Calculated properties

Formula & Space group & Case & Method & Remark & Result \\
\hline
TaFeP (tantalum iron phosphide) & Pnma & conduction-band electrons & r²SCAN + spin-orbit coupling & The undoped crystal's own electrons and holes change the coefficient by 10 μV/K or more up to 10²¹ per cm³ at 300 K, up to 10²¹ at 600 K and up to 10²¹ at 900 K, and the second set's often at heavier doping and lower temperature too. Those values hang on the overlap, and on giving electrons and holes the same relaxation time. r2SCAN can close a real gap. HSE06 gives these bands no gap & Seebeck coefficient at 300 K (doping 1e+18 per cm³) -5 μV/K; Seebeck coefficient at 300 K (doping 1e+19 per cm³) -5 μV/K; Seebeck coefficient at 300 K (doping 1e+20 per cm³) -4 μV/K; Seebeck coefficient at 300 K (doping 1e+21 per cm³) -3 μV/K \\
sulvanite-type Cu3TaS4 & P-43m & electrons & r²SCAN + spin-orbit coupling & - & Seebeck coefficient at 300 K (doping 1e+18 per cm³) -641 μV/K; Seebeck coefficient at 300 K (doping 1e+19 per cm³) -443 μV/K; Seebeck coefficient at 300 K (doping 1e+20 per cm³) -248 μV/K; Seebeck coefficient at 300 K (doping 1e+21 per cm³) -86 μV/K \\
barite-type barium tetrafluoroberyllate & - & conduction-band electrons & r²SCAN + spin-orbit coupling & - & Seebeck coefficient at 300 K (doping 1e+18 per cm³) -415 μV/K; Seebeck coefficient at 300 K (doping 1e+19 per cm³) -223 μV/K; Seebeck coefficient at 300 K (doping 1e+20 per cm³) -74 μV/K \\
RbNaMgP₂O₇ & Cmc2₁ & conduction-band electrons & r²SCAN + spin-orbit coupling & - & Seebeck coefficient at 300 K (doping 1e+18 per cm³) -419 μV/K; Seebeck coefficient at 300 K (doping 1e+19 per cm³) -227 μV/K; Seebeck coefficient at 300 K (doping 1e+20 per cm³) -75 μV/K \\
Sr₂ZnPN & P2₁/m & conduction-band electrons & r²SCAN + spin-orbit coupling & The undoped crystal's own electrons and holes change the coefficient by 10 μV/K or more up to 10¹⁸ per cm³ at 900 K, and the second set's often at heavier doping and lower temperature too. Those values hang on the gap, and on giving electrons and holes the same relaxation time. r2SCAN usually makes a gap too narrow. HSE06 gives these bands a gap of 1.69 eV & Seebeck coefficient at 300 K (doping 1e+18 per cm³) -595 μV/K; Seebeck coefficient at 300 K (doping 1e+19 per cm³) -397 μV/K; Seebeck coefficient at 300 K (doping 1e+20 per cm³) -206 μV/K; Seebeck coefficient at 300 K (doping 1e+21 per cm³) -55 μV/K \\
o-hafnium oxide & Pca2₁ & p-type transport & HSE06 + spin-orbit coupling & - & Seebeck coefficient at 300 K (doping 1e+18 per cm³) 630 μV/K; Seebeck coefficient at 300 K (doping 1e+19 per cm³) 433 μV/K; Seebeck coefficient at 300 K (doping 1e+20 per cm³) 247 μV/K; Seebeck coefficient at 300 K (doping 1e+21 per cm³) 112 μV/K \\
Ge3SiO8 & P3221 & electrons & r²SCAN + spin-orbit coupling & - & Seebeck coefficient at 300 K (doping 1e+18 per cm³) -395 μV/K; Seebeck coefficient at 300 K (doping 1e+19 per cm³) -205 μV/K; Seebeck coefficient at 300 K (doping 1e+20 per cm³) -64 μV/K \\
antimony trisulfide (Sb₂S₃) & R-3m & p-type transport & HSE06 + spin-orbit coupling & - & Seebeck coefficient at 300 K (doping 1e+18 per cm³) 460 μV/K; Seebeck coefficient at 300 K (doping 1e+19 per cm³) 273 μV/K; Seebeck coefficient at 300 K (doping 1e+20 per cm³) 156 μV/K; Seebeck coefficient at 300 K (doping 1e+21 per cm³) 67 μV/K \\
Na3BiO3 & I-43m & electrons & HSE06 + spin-orbit coupling & The electrons are so heavy that they may hop rather than move in bands, which the calculation assumes & Seebeck coefficient at 300 K (doping 1e+18 per cm³) -723 μV/K; Seebeck coefficient at 300 K (doping 1e+19 per cm³) -524 μV/K; Seebeck coefficient at 300 K (doping 1e+20 per cm³) -326 μV/K; Seebeck coefficient at 300 K (doping 1e+21 per cm³) -120 μV/K \\
YSbF₈ & P2₁/m & p-type transport & r²SCAN + spin-orbit coupling & The holes are so heavy that they may hop rather than move in bands, which the calculation assumes & Seebeck coefficient at 300 K (doping 1e+18 per cm³) 792 μV/K; Seebeck coefficient at 300 K (doping 1e+19 per cm³) 594 μV/K; Seebeck coefficient at 300 K (doping 1e+20 per cm³) 395 μV/K; Seebeck coefficient at 300 K (doping 1e+21 per cm³) 197 μV/K \\
strontium magnesium pyrophosphate (SrMgP₂O₇) & P2₁/c & p-type transport & r²SCAN + spin-orbit coupling & The holes are so heavy that they may hop rather than move in bands, which the calculation assumes & Seebeck coefficient at 300 K (doping 1e+18 per cm³) 770 μV/K; Seebeck coefficient at 300 K (doping 1e+19 per cm³) 571 μV/K; Seebeck coefficient at 300 K (doping 1e+20 per cm³) 373 μV/K; Seebeck coefficient at 300 K (doping 1e+21 per cm³) 175 μV/K \\
KLaO₂ (potassium lanthanum oxide) & R-3m & p-type transport & r²SCAN + spin-orbit coupling & - & Seebeck coefficient at 300 K (doping 1e+18 per cm³) 709 μV/K; Seebeck coefficient at 300 K (doping 1e+19 per cm³) 512 μV/K; Seebeck coefficient at 300 K (doping 1e+20 per cm³) 319 μV/K; Seebeck coefficient at 300 K (doping 1e+21 per cm³) 158 μV/K \\
PbZr3O8 & I-42m & electrons & HSE06 + spin-orbit coupling & - & Seebeck coefficient at 300 K (doping 1e+18 per cm³) -475 μV/K; Seebeck coefficient at 300 K (doping 1e+19 per cm³) -280 μV/K; Seebeck coefficient at 300 K (doping 1e+20 per cm³) -113 μV/K; Seebeck coefficient at 300 K (doping 1e+21 per cm³) -33 μV/K \\
Ca2ZnPN & P21/m & electrons & HSE06 + spin-orbit coupling & - & Seebeck coefficient at 300 K (doping 1e+18 per cm³) -610 μV/K; Seebeck coefficient at 300 K (doping 1e+19 per cm³) -412 μV/K; Seebeck coefficient at 300 K (doping 1e+20 per cm³) -222 μV/K; Seebeck coefficient at 300 K (doping 1e+21 per cm³) -77 μV/K \\
BiSbF₈ & P2₁/m & conduction-band electrons & r²SCAN + spin-orbit coupling & - & Seebeck coefficient at 300 K (doping 1e+18 per cm³) -492 μV/K; Seebeck coefficient at 300 K (doping 1e+19 per cm³) -297 μV/K; Seebeck coefficient at 300 K (doping 1e+20 per cm³) -124 μV/K; Seebeck coefficient at 300 K (doping 1e+21 per cm³) -36 μV/K \\
La2Bi2Ti3O12 & Fmm2 & electrons & r²SCAN + spin-orbit coupling & - & Seebeck coefficient at 300 K (doping 1e+18 per cm³) -459 μV/K; Seebeck coefficient at 300 K (doping 1e+19 per cm³) -261 μV/K; Seebeck coefficient at 300 K (doping 1e+20 per cm³) -76 μV/K; Seebeck coefficient at 300 K (doping 1e+21 per cm³) -33 μV/K \\
ZnBe₂Te₃ (zinc beryllium telluride) & Cc & conduction-band electrons & r²SCAN + spin-orbit coupling & - & Seebeck coefficient at 300 K (doping 1e+18 per cm³) -493 μV/K; Seebeck coefficient at 300 K (doping 1e+19 per cm³) -301 μV/K; Seebeck coefficient at 300 K (doping 1e+20 per cm³) -145 μV/K; Seebeck coefficient at 300 K (doping 1e+21 per cm³) -41 μV/K \\
KNdPdO₃ (potassium neodymium palladium oxide) & C2/m & p-type transport & r²SCAN + spin-orbit coupling & The undoped crystal's own electrons and holes change the coefficient by 10 μV/K or more up to 10¹⁸ per cm³ at 600 K and up to 10²⁰ at 900 K, and the second set's often at heavier doping and lower temperature too. Those values, of which some even have their sign reversed, hang on the gap, and on giving electrons and holes the same relaxation time. r2SCAN usually makes a gap too narrow. In the DFT code and without spin-orbit coupling, HSE06 gives these bands a gap of 2.35 eV & Seebeck coefficient at 300 K (doping 1e+18 per cm³) 769 μV/K; Seebeck coefficient at 300 K (doping 1e+19 per cm³) 571 μV/K; Seebeck coefficient at 300 K (doping 1e+20 per cm³) 372 μV/K; Seebeck coefficient at 300 K (doping 1e+21 per cm³) 170 μV/K \\
Sr2P2TeO9 & P-1 & holes & r²SCAN + spin-orbit coupling & The holes are so heavy that they may hop rather than move in bands, which the calculation assumes & Seebeck coefficient at 300 K (doping 1e+18 per cm³) 687 μV/K; Seebeck coefficient at 300 K (doping 1e+19 per cm³) 489 μV/K; Seebeck coefficient at 300 K (doping 1e+20 per cm³) 292 μV/K; Seebeck coefficient at 300 K (doping 1e+21 per cm³) 100 μV/K \\
Ba₂NiPtO₆ (barium nickel platinum oxide) & P-3m1 & p-type transport & r²SCAN+U + spin-orbit coupling & The undoped crystal's own electrons and holes change the coefficient by 10 μV/K or more up to 10¹⁹ per cm³ at 900 K, and the second set's often at heavier doping and lower temperature too. Those values, of which some even have their sign reversed, hang on the gap, and on giving electrons and holes the same relaxation time. HSE06 gives these bands a gap of 2.47 eV; The holes are so heavy that they may hop rather than move in bands, which the calculation assumes & Seebeck coefficient at 300 K (doping 1e+18 per cm³) 764 μV/K; Seebeck coefficient at 300 K (doping 1e+19 per cm³) 565 μV/K; Seebeck coefficient at 300 K (doping 1e+20 per cm³) 369 μV/K; Seebeck coefficient at 300 K (doping 1e+21 per cm³) 186 μV/K \\
Zn(OH)F & Pnma & holes & HSE06 + spin-orbit coupling & - & Seebeck coefficient at 300 K (doping 1e+18 per cm³) 643 μV/K; Seebeck coefficient at 300 K (doping 1e+19 per cm³) 446 μV/K; Seebeck coefficient at 300 K (doping 1e+20 per cm³) 253 μV/K; Seebeck coefficient at 300 K (doping 1e+21 per cm³) 90 μV/K \\
LaY₃S₆ (lanthanum yttrium sulfide) & P2₁/m & conduction-band electrons & r²SCAN + spin-orbit coupling & - & Seebeck coefficient at 300 K (doping 1e+18 per cm³) -468 μV/K; Seebeck coefficient at 300 K (doping 1e+19 per cm³) -273 μV/K; Seebeck coefficient at 300 K (doping 1e+20 per cm³) -105 μV/K; Seebeck coefficient at 300 K (doping 1e+21 per cm³) -20 μV/K \\
Sr₃CaF₈ (strontium calcium fluoride) & I4/mmm & conduction-band electrons & r²SCAN + spin-orbit coupling & - & Seebeck coefficient at 300 K (doping 1e+18 per cm³) -416 μV/K; Seebeck coefficient at 300 K (doping 1e+19 per cm³) -224 μV/K; Seebeck coefficient at 300 K (doping 1e+20 per cm³) -74 μV/K \\
MgAl₂Se₄ (magnesium aluminum selenide) & R-3m & p-type transport & r²SCAN + spin-orbit coupling & - & Seebeck coefficient at 300 K (doping 1e+18 per cm³) 503 μV/K; Seebeck coefficient at 300 K (doping 1e+19 per cm³) 306 μV/K; Seebeck coefficient at 300 K (doping 1e+20 per cm³) 121 μV/K; Seebeck coefficient at 300 K (doping 1e+21 per cm³) 59 μV/K \\